Simulation summary

Calculations on the gas-phase silylation Rh(acac)(cod) + SiH4 → Rh(SiH3)(cod) + Hacac (Hacac: acetylacetone (enol), acac: acetylacetonate, cod: 1,5-cyclooctadiene) with PBE0-D3(BJ)//ωB97X-D3(BJ) (remark: not checked against measurements) yield a transition-state enthalpy at 298 K (relative to the separated reactants, singlet path, step 2 of 2) of 91.2 kJ/mol.

With detailed balance with unit sticking on RPBE//rev-vdW-DF2, we obtain for adsorbed HF on Mo(321) (remark: the same calculation in rev-vdW-DF2 missed its lab check on binding energies) a log10 of the desorption rate constant in s⁻¹ (200 °C) of 11.8, a log10 of the desorption rate constant in s⁻¹ (300 °C) of 12.3 and a log10 of the desorption rate constant in s⁻¹ (400 °C) of 12.6.

Calculations on Ti(OMe)4 adsorbed on Ir(111), with a quarter layer of O in fcc hollows (2×2) (coverage 0.98 per nm², intact) with r2SCAN+rVV10 (remark: not checked against measurements; counts from the monomer, though the vapour can be largely dimers; a bond of the surface opens) yield an adsorption energy (negative if bound) of -2.73 eV.

With RPBE//r2SCAN+rVV10, we obtain for the reaction MoO2Cl* + H2 → MoHO2* + HCl on TiN(111), with a full layer of O in the places of the next N, and H on one O in three, carrying the product of O-H* + MoO2Cl2 → O-MoO2Cl* + HCl (surface cell area 0.93 nm²) (remark: not checked against measurements; a structure isn't fully relaxed; includes a surface proton's move) an activation barrier (from the adsorbed state) of 1.53 eV.